Computed values

crystal & space group & system & method & remark & result \\
\hline
kyanite (Al₂SiO₅) & - & substitutional antimony on the aluminum site (Sb(Al)) (site 4 of 4), 1 in 8 & HSE & - & a-axis lattice constant 5.744 Å; b lattice parameter 7.274 Å; unit-cell edge length c 8.099 Å; average nearest-neighbor distance at the 6-coordinate dopant site 2.210 Å; per-atom volume change ΔV/V_0 7.883 % \\
Ruddlesden-Popper Ba₂ZrO₄ & - & substitutional tantalum on the barium site (Ta(Ba)), 1 in 10 & PET-OMat-S (machine-learned potential) & - & ΔE_sub 5.56 eV \\
spinel ZnGa2O4 & Fd-3m & Au substituting for Ga, 12.5% Au & r²SCAN & - & a-axis lattice constant 8.428 Å; average nearest-neighbor distance at the 6-coordinate dopant site 2.178 Å; per-atom volume change ΔV/V_0 2.859 % \\
O6 Sr1 V2 & C2/m & (010) facet, 7.3 Å film & HISS+SOC & - & calculated band gap E_g 4.79 eV \\
LaScPt2Ge2 & C2/m & - & MACE-MPA-0 (machine-learned potential) & - & mean atomic volume 20.4 Å^3/atom \\
PtNi2Cu4 & R3m & Co substituting for Cu (next to 6 Cu, 3 Ni and 3 Pt), 25% Co & PBEsol+DMFT & - & maximum long-time d-shell magnetic moment in the paramagnetic phase 1.398 Bohr magnetons; maximum instantaneous local moment of a d shell 1.814 Bohr magnetons \\
Fe1 Pt2 W1 & I4/mmm & (100) facet, 5.7 Å film & r²SCAN & doubtful: it includes the strain energy of another functional's geometry & E_surf 2.58 J m-2 \\
Au1 S2 Tl1 & P4/mbm & - & GGA-PBEsol & without LO-TO splitting & maximum zone-center phonon frequency (no LO-TO splitting) 324 cm-1 \\
Rh1 Ru5 Ta6 & C2/m & - & PET-OMAD-S (machine-learned potential) & - & lowest Γ-point phonon frequency excluding acoustic modes (imaginary reported as negative) -46.88 cm-1 \\
Fe1 Ni1 Pt2 & C2/m & - & GGA-PBEsol & - & magnetization M 1.18 μ_B/atom \\
Nb4 O12 Sr3 & Im3̄ & substitutional tantalum on the niobium site (Ta(Nb)), 1 in 8 & LDA & - & electronic density of states near the Fermi level (within about 0.4 eV) 0.173 states/eV per atom \\
Ca2 Mn1 Se4 Sn1 & P2/m & neutral manganese-site vacancy (V(Mn)), 32-atom cell & DD-RSH-CAM & doubtful: the moment doesn't fit the electron count, so bands are partly filled on this k-mesh & calculated largest gap near E_F 1.877 eV; calculated energy gap between occupied and unoccupied states 0.000 eV; total spin moment m_s of the cell 14 Bohr magnetons; max. atomic spin moment m_s 4.661 Bohr magnetons \\
Ga3 In1 Se3 Te1 & P1 & neutral gallium-site vacancy (V(Ga)) (site 1 of 6), 32-atom cell, from the pure elements & optPBE-vdW & doubtful: it includes the strain energy of another functional's geometry & E_f 1.64 eV \\
S5 Sc6 & C2/m & (110) facet, 10.3 Å film & LDA & - & electronic density of states near the Fermi level (within about 0.2 eV) 0.727 states/eV per atom \\
PbSeO4 & P21/c & (001) surface, 7.0 Å film & HISS+SOC & - & E_vac − E_VBM 9.04 eV \\
Ag1 In1 Ti1 & C2/m & (001) facet, 9.6 Å film & BEEF-vdW & doubtful: a label or description may not fit the structure that was computed & WF 4.47 eV \\